First-principles data

EV93 predicts that ScNi$_2$Sb(10$\bar{1}$0) surface [P6$_3$/mmc] (7.2 Å thick film) has a work function of 3.15 eV. DFT-r2SCAN predicts that a thin (0001)-oriented layer of iridium (~13 Å thick, outermost Ir replaced by Pt) has a work function of 5.61 eV. DFT-HSE06 predicts that the (11-20) surface of CaCu2Al [R3m] (8.3 Å film) has a work function of 3.71 eV. DFT (LDA) predicts that Mn$_2$Fe$_3$(100) surface [C2/m] (5.7 Å thick film) has a work function of 3.42 eV. DFT-r2SCAN predicts that a thin (110)-oriented layer of PtCuAl (~8 Å thick, outermost Cu replaced by Co) has a work function of 4.50 eV. DFT-r2SCAN gives Sc$_4$CP$_2$(010) surface [Pbam] (15.5 Å thick film) a work function of 2.76 eV. DFT-PBEsol gives PrRuGe(100) surface [P4/nmm] (4.2 Å thick film) a work function of 3.60 eV. SOGGA gives WMnFeAl(110) surface [F$\bar{4}$3m] (8.2 Å thick film) a work function of 4.93 eV. DFT (LDA) predicts that tungsten diarsenide(110) surface [Cmc2$_1$] (12.6 Å thick film) has a work function of 3.97 eV. rVV10 gives a freestanding sheet of InBi$_2$Te$_4$ [R$\bar{3}$m] (2-layer) a work function of 4.93 eV. DFT-HSE06 gives Hf$_2$Ta$_2$C$_3$(001) surface [C2/m] (5.3 Å thick film) a work function of 3.89 eV. DFT-r2SCAN predicts that CaZnP(110) surface [C2/m] (11.2 Å thick film) has a work function of 3.80 eV.